Simulation summary

YSc4N5 (R-3m), +0.5% uniaxial strain along [0001] | MACE-MPA-0+D3(BJ) (machine-learned potential) | mean atomic volume: 11.9 Å^3/atom
Na2Mn2CS (P4mm) | LDA | E_f: -0.22 eV per atom
rock-salt ZrN (Fm-3m) | LDA | E_f: -2.19 eV per atom; vs experimental value: formation enthalpy = -1.909 eV/atom (298 K)
TaSbV₂O₁₀ (No. 75) | RPBE | effective mass of electrons: 1.20 m₀